Calculated properties

Calculations on PH3 adsorbed on Si-terminated Mo5Si3(110) with rev-vdW-DF2 yield a change in zero-point vibrational energy (ZPVE) upon adsorption of 0.07 eV, a q$_{Bader}$(ads) of -0.15 e, a work function change upon adsorption at one adsorbate per 1.01 nm² of -0.54 eV and a highest harmonic vibrational frequency of the adsorbate of 2285 cm-1.
With PBEsol on HSE06 geometries, we obtain for S$_{Si}$–Pt$_{Si}$ in diamond cubic Si (charge 0, spin 1, about C3v symmetry, nucleus: Si with 1 Pt at 2.32 Å and 3 Si at 2.34 to 2.36 Å, 2.32 Å from the atom with the most spin, mean of 3 alike) (remark: the ground state is unsure; a mean over unlike nuclei or directions; not a gapped ground state in this method; sensitive to the k-mesh; rough, as it's sensitive to the k-mesh; the isotropic part lacks core polarization) a Si-29 contact hyperfine constant of -23.7 MHz and an anisotropic ²⁹Si hyperfine constant b (A∥ = a + 2b) of -4.94 MHz.
Calculations on Li on Zn's site next to interstitial F in InGaZnO4 (P2/m) (Ga and Zn ordered in rows, charge +1, spin 3/2, about C1 symmetry, nucleus: In with 6 O at 2.15 to 2.25 Å, 5.08 Å from the atom with the most spin) with PBEsol on HSE06 geometries yield an e²Qq/h of ¹¹⁵In of 191 MHz and a Voronoi spin population of the atom of 0.000 electrons.
With r²SCAN+rVV10 on r²SCAN geometries, we obtain for decohesion at a (111) layer of phosphorus atoms substituting for silicon in cobalt silicide (CoSi$_{2}$) (Fm-3m) (fluorite prototype, 2.05 P/nm² or 1 per 4 primitive cells in the plane, uncharged cell, cleavage between planes with d = 1.53 Å, Si outermost on both fracture surfaces) (remark: not checked against measurements) a change in rigid work of separation per P atom relative to the pure crystal of -0.92 eV, a peak cohesive stress in unrelaxed cleavage, approximated by the stress at r2SCAN's peak-stress opening of 30.4 GPa and a relative change in peak traction compared with the pure crystal, estimated at the r2SCAN peak opening of -4.4 %.
With RPBE, we obtain for Al_3 cluster on TiN(111) with F at 100% of the next-layer N sites (most stable structure located, not reacted with the substrate) (remark: the same calculation in r2SCAN+rVV10 missed its lab check; the intact adatom is only metastable; rests on an intact structure that is metastable against reacting with the surface; an idealized termination) an E$_{b}$/n relative to isolated adatoms (positive = attractive) of 0.30 eV and an energy required to detach a single atom from the cluster onto the bare surface as an isolated adatom of 1.00 eV.
Calculations on a gain peak (mostly the symmetric C-H stretch of CH2 bonded to C and Zn) in the infrared difference spectrum (after less before, reacting groups only, field normal to the surface, 20 cm-1 line width) of the step O-SiMe3* + ZnEt2 → O-ZnEt* + SiMe3Et (earlier: SiMe3(NMe2) binds at O-H and loses NMe2 as HNMe2) on Q³ α-cristobalite SiO$_{2}$(101) surface (4.9 SiOH nm⁻²) (1.6 nm² surface cell) with r²SCAN+rVV10 (remark: such values missed their lab check in r2SCAN+rVV10; the product may have lower forms) yield a harmonic wavenumber of 2984 cm-1.
Calculations on the reaction Ir(acac)3* → Ir(CH3C(O)CC(CH3)O)(acac)2* + H* on Ir(111) precovered with 3.1 C2H5 per nm² (1.61 nm² cell, acac: acetylacetonate) with harmonic transition-state theory on rev-vdW-DF2 (remark: this method missed its lab check on clean surfaces' barriers; the barrier may be too high, as the path starts above the reactants' lowest state; may be too fast, as any rise to the separated fragments isn't counted) yield a log10(k$_{f}$/s⁻¹) at 200 °C of 6.1, a log10(k$_{f}$/s⁻¹) at 300 °C of 7.2 and a log10(k$_{f}$/s⁻¹) at 400 °C of 8.0.
Calculations on the F_O defect in amorphous Ga$_{2}$O$_{3}$ (on a fourfold-coordinated O site with Ga neighbors at 1.86, 1.94, 2.05 and 2.08 Å in the defect-free host) with HISS (remark: a learned potential made the glass; not checked against measurements; one site in one model; a lower form of another sort isn't counted) yield a Fermi level, counted upwards from the conduction band minimum, at which the ion takes two electrons and parts into a neutral O vacancy and a distant ion (charge +1) of -0.77 eV.